DFT results

crystal  symmetry  case  theory  remark  isotropic ²⁷Al hyperfine coupling a [MHz]  axial ²⁷Al hyperfine coupling b (A∥ = a + 2b) [MHz]
wurtzite AlN  -  complex of a substitutional Y impurity at the Al site and interstitial N, charge 0, spin 1/2, about Cs symmetry, nucleus: Al with 5 N at 1.88 to 1.91 Å, 1.9 Å from the atom with the most spin  PBEsol on HSE06 geometries  the isotropic part lacks core polarization  -11.1  0.95
α-Al₂O₃  R3̄c  complex of a substitutional C impurity at the O site and a substitutional Ga impurity at the Al site, charge +3, spin 1/2, about C1 symmetry, nucleus: Al with 5 O at 1.76 to 2.08 Å and 1 C at 2.16 Å, 2.16 Å from the atom with the most spin  r²SCAN on HSE06 geometries  the isotropic part lacks core polarization  28.0  4.79